Mg5ZnIn2 in P63/mmc was studied in r2SCAN, where its CIE L* equals 91, its CIELAB red-green coordinate a* equals -1, its b* coordinate in CIELAB colour space equals -2 and its chroma (C*ab) equals 2. Sr2Pd5Ga3 in Ibam was studied in r2SCAN, where its CIE L* equals 82, its CIELAB red-green coordinate a* equals 1, its b* coordinate in CIELAB colour space equals 11 and its chroma (C*ab) equals 11. Ru4TaZr3 in Pmmm, #47 was studied in r2SCAN, where its CIE L* equals 77, its CIELAB red-green coordinate a* equals 0.00, its b* coordinate in CIELAB colour space equals 0.00 and its chroma (C*ab) equals 1. Pt4Fe5 in I4/mmm, #139 was studied in r2SCAN, where its CIE L* equals 82, its CIELAB red-green coordinate a* equals 1, its b* coordinate in CIELAB colour space equals -1 and its chroma (C*ab) equals 1. GaPd6W in P4/mmm, #123 was studied in r2SCAN, where its CIE L* equals 85, its CIELAB red-green coordinate a* equals -5, its b* coordinate in CIELAB colour space equals 1 and its chroma (C*ab) equals 5. Within r²SCAN+rVV10, PbBa4TeBr2 in P2/m, #10 is found to have a CIE L* of 54, a CIELAB red-green coordinate a* of 2, a b* coordinate in CIELAB colour space of 4 and a chroma (C*ab) of 4. Within r²SCAN+rVV10, InZr4Se8 in R-3m is found to have a CIE L* of 70, a CIELAB red-green coordinate a* of -12, a b* coordinate in CIELAB colour space of 11 and a chroma (C*ab) of 16. Ir2WNb in P4/mmm, #123 was studied in r2SCAN, where its CIE L* equals 80, its CIELAB red-green coordinate a* equals -3, its b* coordinate in CIELAB colour space equals -1 and its chroma (C*ab) equals 3. Ru2MnTi in P4/mmm, #123 was studied in r2SCAN, where its CIE L* equals 81, its CIELAB red-green coordinate a* equals -2, its b* coordinate in CIELAB colour space equals -5 and its chroma (C*ab) equals 5. Within r2SCAN, Cu2LiSi in Fm-3m, #225 is found to have a CIE L* of 56, a CIELAB red-green coordinate a* of 40, a b* coordinate in CIELAB colour space of -21 and a chroma (C*ab) of 45. BiSn4Au3Sr2 in P-4m2, #115 was studied in r2SCAN, where its CIE L* equals 80, its CIELAB red-green coordinate a* equals 1, its b* coordinate in CIELAB colour space equals 0.00 and its chroma (C*ab) equals 1. Within r2SCAN, ordered BaMg0.5Zn0.5Ag3 in C2/m, #12 is found to have a CIE L* of 87, a CIELAB red-green coordinate a* of -1, a b* coordinate in CIELAB colour space of 5 and a chroma (C*ab) of 5. Zn5Zr3 in Amm2, #38 was studied in r2SCAN, where its CIE L* equals 78, its CIELAB red-green coordinate a* equals 2, its b* coordinate in CIELAB colour space equals 2 and its chroma (C*ab) equals 3. CuRh2O4 in I41/amd was studied in r2SCAN, where its CIE L* equals 61, its CIELAB red-green coordinate a* equals 1, its b* coordinate in CIELAB colour space equals -1 and its chroma (C*ab) equals 1. Within r2SCAN, Sn5Al2Ba2 in P4/mmm, #123 is found to have a CIE L* of 87, a CIELAB red-green coordinate a* of 0.00, a b* coordinate in CIELAB colour space of 5 and a chroma (C*ab) of 5. Within r2SCAN, Pt2Sr2O7 in Fd-3m, #227 is found to have a CIE L* of 53, a CIELAB red-green coordinate a* of 1, a b* coordinate in CIELAB colour space of -16 and a chroma (C*ab) of 16.